Calculated properties

Crystal & Space group & System & Functional & Result \\
\hline
Pd$_9$InSn$_2$ & #123 & - & MS2 & theoretical band gap 0.00 eV \\
CsK$_2$RhO$_2$ & #139 & +1% biaxial strain in the (001) plane & HSE06 hybrid DFT & magnetic moment 0.33 μB/atom \\